## low quartz (silica), native O interstitial adjacent to a H interstitial, net spin 1 μB at charge 0 and 0 μB at charge -1, in a metastable form at charge -1
DFT-r2SCAN results
remark: such energies were too low in their lab check
vertical emission energy if radiative (electron capture at charge 0): 2.29 eV
vertical photoionization energy (electron release from charge -1): 5.90 eV
vertical emission energy if radiative (hole capture at charge -1): 0.71 eV
vertical photoionization energy (hole release from charge 0): 4.32 eV